1. La2CaGeO6 in R-3, #148: DFT (PBEsol) average volume per atom 13 Å³ per atom
2. Pd2NpGe2 in I4/mmm, #139: optB86b-vdW density of states N(E) averaged over approximately EF ± 0.2 eV 1.529 states/eV per atom, spin polarisation of the electronic states near the Fermi level 52.12 %, largest local magnetic moment (spin contribution) 3.673 Bohr magnetons
3. Ca4HfPtO8 in P2/m: r2SCAN meta-GGA median energy of optical excitations 8.183 eV
4. TiSi in P4/mmm, #123: r2SCAN meta-GGA (remark: doubtful: the cell is unstable against strain in DFT) elastic constant C11 265.8 GPa, elastic constant C12 47.33 GPa, elastic constant C13 101.1 GPa, elastic constant C33 275.8 GPa, elastic constant C44 89.95 GPa
5. C2H12F6N6Ti in C2/m, #12: r2SCAN+D3(BJ) min. F–1NN distance 1.842 Å, longest F bond length in the first coordination shell 1.873 Å
6. Al6Co5 in Immm, #71, uniaxial [100] strain of +0.8%: HSE12s density of states N(E) averaged over approximately EF ± 0.4 eV 0.246 states/eV per atom, strain energy per atom 0.821 meV per atom, applied uniaxial stress (σ > 0 for tension) 2.747 GPa
7. Pt3Nb in I4/mmm, #139: HSE06 hybrid DFT (remark: doubtful: it includes the strain energy of another functional's geometry) heat of formation -0.8 eV atom⁻¹
8. FeTe in P63/mmc, #194: DFT-LDA (remark: doubtful) heat of formation -0.1 eV atom⁻¹
9. ordered In0.1Ga0.1Al0.8As0.4P0.6 in Pm, #6: OFR2 onset of the high-absorption region (α ≥ 10/μm) 2.943 eV, optical reflectance for 589 nm light 30.08 %, refractive index at 589 nm 3.429, k (589 nm) 0.018, refractive index at 193 nm 1.259, k (193 nm) 2.683
10. Mg2OS in Pmmn, #59: DFT (PBEsol) average volume per atom 14 Å³ per atom
11. PbSn3Ag2 in Pn-3m, #224: PET-OMat-S (machine-learned potential) heat of formation 0.1 eV atom⁻¹
12. BiAl2Rb2AsH2 in Pm, #6, -2.4% strain along the [010] axis, no transverse cell relaxation: N12-SX calculated direct gap Eg,dir 2.139 eV
13. Sr3Sb2O8 in R-3m, #166, (0001) plane strained biaxially by +2%: PBEsol+D3(BJ) calculated band gap 2.6 eV
14. Ag2SrGeS2Se2 in P1, #1, -3% biaxial strain in (010), no Poisson relaxation: r2SCAN meta-GGA strain energy per atom 16.53 meV per atom, mean biaxial stress (tension positive) -3.766 GPa
15. TiGe2 in I4/mmm: RPA@r2SCAN heat of formation -0.2 eV atom⁻¹
16. In3GaAl2As6 in Cm: DFT (PBEsol) average volume per atom 25 Å³ per atom